When ordered ZnSe0.75S0.25 (P-43m) is calculated with G0W0 with the Wannier-Mott model (from r2SCAN) (remark: with the binding by the Wannier-Mott model), the calculated optical gap by G0W0 and the Bethe-Salpeter equation is 2.90 eV and the energy of the lowest direct exciton by G0W0 and the Bethe-Salpeter equation is 2.90 eV.

When the ZnSiSb2 (100) surface (I-42d) is calculated with RPBE, the adsorption energy of O by RPBE is -1.04 eV, the adsorption energy of CO by RPBE is -0.42 eV and the adsorption energy of O less that of CO by RPBE is -0.62 eV.

We ran r2SCAN+rVV10 on ordered Cd0.2Zn0.8Te (P3m1) and found that its volume is 29.4 Å³ per atom.

We ran r2SCAN+rVV10 on Ni3Gd2Si (R-3m) and found that its volume is 15.4 Å³ per atom.

We ran r2SCAN meta-GGA on Ta3FeLu12O28 (C2) and found that its formation energy is -3.51 eV per atom.

We ran HSE06 hybrid DFT on YCuAsO (P4/nmm) and found that its magnetic moment is 0.00 μB per atom.

When KYSiS4 (P21) is calculated with HSE06 hybrid DFT, the calculated least direct gap is 3.92 eV and the calculated band gap with spin-orbit coupling is 3.87 eV.

We ran r2SCAN+rVV10 on Eu2Zn2As3 (C2/m) and found that its density is 6.99 g/cm³, its energy above competing phases is 4 meV/atom, its cohesive energy is 3.47 eV/atom and its states at Fermi level is 0.16 per eV per atom.

We ran r2SCAN meta-GGA on an isolated Au solute atom in Zr6ScN8 (Fm-3m) and found that its heat of solution of Au is 2.02 eV, its heat of solution of Au at saturation is 2.02 eV and its change of volume by one atom of Au is 8.9 Å³.

We ran r2SCAN meta-GGA on LaThCo4 (R3m) and found that its formation energy is 0.02 eV per atom.

We ran HSEsol on HfBi24GeO40 (P23) and found that its magnetic moment is 0.00 μB per atom.

We ran r2SCAN+rVV10 on GdCuSb2 (P4/nmm) (remark: the magnetic order is undecided) and found that its magnetic moment is 0.00 μB per atom.